crystal & space group & system & method & result \\
\hline
Ba$_4$Os$_3$O$_{12}$ & #166 & double counting: following, bands: r2scan, kelvin: 600 & r²SCAN+DMFT at 600 K & magnetic ions' share of the states at the poorer edge of the gap by DMFT, taken as 0 if there is no gap or a wide band sets it 0.00 % \\
(211) Mn$_2$Be surface & #140 & - & r²SCAN & surface energy 2.15 J/m² \\